Simulation summary

Crystal & Space group & Theory & Result \\
\hline
KCd$_{2}$AcF$_{8}$ & I$\bar{4}$m2 & r2SCAN & formation energy relative to the convex hull 63 meV atom⁻¹; atomization energy per atom 4.34 eV per atom; density 5.82 g/cm3; SOC-corrected formation energy -3.212 eV per atom \\
HgBiAs & Cmcm & r2SCAN+rVV10 & 5d-projected electron count per Hg site in the occupied bands 9.9; band center ε_5d − E$_{F}$ of occupied Hg states -7.27 eV; 6s-projected electron count per Bi site in the occupied bands 1.9; band center ε_6s − E$_{F}$ of occupied Bi states -11.04 eV; 6p-projected electron count per Bi site in the occupied bands 2.9; band center ε_6p − E$_{F}$ of occupied Bi states -3.50 eV \\